Simulation summary

compound	system	functional	smallest Cr-N interatomic distance to the leaving ligand in the reactant [Å]	d_max(Cr-N) to the leaving ligand in the reactant [Å]	total Mayer-Wiberg bond order to the leaving ligand	Bader charge of the leaving ligand in the reactant [e]	unrelaxed electronic dissociation energy [kJ mol⁻¹]
gas-phase reaction Cr(iPr-fmd)3 → Cr(iPr-fmd)2 + iPr-fmd	iPr-fmd: N,N'-diisopropylformamidinato	PBE0-D3(BJ)	2.052	2.062	0.82	-0.60	412